Q: What does PySCF (PBE0-D3) give for AsH3 on a Ge–Si dimer of Ge(100) at −1% strain?
A: The binding energy of the intact molecule is 0.636 eV, the barrier to moving the hydrogen is 0.347 eV, the binding energy of the split molecule is 2.63 eV and the energy released on splitting is 2.00 eV.

Q: What does r2SCAN give for LaRuGe [P4/nmm]?
A: The volume is 22 Å³ per atom.

Q: What does PBE give for the (112) surface of Ba2Ir [I4/mcm] (remark: perhaps lowered by a distortion)?
A: The surface energy is 0.2 J/m².

Q: What does r2SCAN+rVV10, against HSE06's band edges give for hydrogen in an interstitial position in tetragonal CaCsSb [P4/nmm]?
A: The defect's donor level, below the conduction-band bottom is 1.34 eV, the interstitial hydrogen's acceptor level above the valence-band top is 1.07 eV and the defect's deepest level, from the nearer band edge is 1.07 eV.

Q: What does r2SCAN give for tetragonal Th2As3Se [P4/nmm]?
A: The net magnetic moment is 0.0 μB per atom.

Q: What does PBEsol give for the MOS structure with MoC gate, 1.8 nm HfO2 dielectric and 0.4 nm SiO2 interlayer (2 Al in the capping plane, 1 N in the O plane)?
A: The work of separation is 6.57 J/m².

Task: estimate the HSE06 trap levels in a Markov noise model with charge-sheet steps result for threefold F in HfO2, 2 nm on 1.1 nm of SiO2 with a dipole of +0.2 V.
Answer: log10 of the telegraph noise in µV 1.93

Task: estimate the GW (G₀W₀@r2SCAN) result for monoclinic ThCu2Ba2Te5 [C2/m] (start: r²SCAN).
Answer: calculated band gap 0.8 eV

Task: estimate the r2SCAN result for W2MoC3 [R32].
Answer: formation energy -0.2 eV per atom

Task: estimate the PBEsol result for tetragonal Cd2Rb3Br2F5 [I4/mmm].
Answer: volume 21 Å³ per atom

Q: What does r2SCAN+rVV10 give for the (101) facet of tetragonal Bi2La [I4/mmm]?
A: The work function is 4.1 eV.

Task: estimate the r2SCAN result for Dy5Pd2In [I4/mcm].
Answer: volume 26 Å³ per atom

Q: What does VASP (PBEsol with hybrid band edges) give for GaSb (Cd doping 10^19.6/cm³, Se doping 10^18.3/cm³, growth temp. 400°C, anion share 1)?
A: The log10 of the holes per cm³ is 19.58, the log10 of the compensating charge per cm³ is 16.54, the log10 of the solubility per cm³ is 10.88 and the supersaturation is 0.0308 eV.

Task: estimate the r2SCAN+rVV10 result for orthorhombic PtLa [Cmcm].
Answer: density 11.14 g/cm³, energy above competing phases -95 meV/atom, cohesive energy 6.41 eV/atom and states at Fermi level 0.73 per eV per atom

Task: estimate the r2SCAN result for the (001) surface of LaRuSi [P4/nmm].
Answer: work function 2.3 eV

Task: estimate the PBE result for the (001) surface of RbAlSi [P4/nmm].
Answer: surface energy 0.0 J/m²

Task: estimate the a fit to the RPA's screening (on r2SCAN's bands) result for trigonal CdBr [P-3m1].
Answer: inverse range of the screening 1.18 Å⁻¹

Q: What does PBE give for a Σ5(310) boundary in cobalt decorated with boron and hafnium?
A: The boundary energy is -1.21 J/m², the work of separation is 4.84 J/m², the segregation energy of the least bound solute is -1.47 eV and the boundary expansion is 1.20 Å.

Task: estimate the r2SCAN+rVV10 result for the (111) facet of tetragonal AuLaSb2 [P4/nmm].
Answer: work function 4.1 eV

Q: What does r2SCAN give for hexagonal AmO [P63mc]?
A: The volume is 20 Å³ per atom.

Task: estimate the VASP (PBE) result for the TiC/2.2 nm HfO2/0.4 nm SiO2 gate stack with 1 Sc in the cap plane, 3 vacancies in the oxygen plane, 4 vacancies in the contact plane, and 1 N and 2 O in the second plane.
Answer: threshold voltage 0.471 V, channel charge 4.09 10¹²/cm² and effective work function 4.67 eV

Task: estimate the r2SCAN result for monoclinic PbAg2O2 [C2/c].
Answer: calculated band gap 1.6 eV

Task: estimate the HSE06 result for rock-salt MgO.
Answer: calculated least direct gap 6.61 eV
In the lab, it shows a band gap of 7.5 eV (cubic).

Task: estimate the PBE result for cubic CdPdSb [F-43m].
Answer: volume 23 Å³ per atom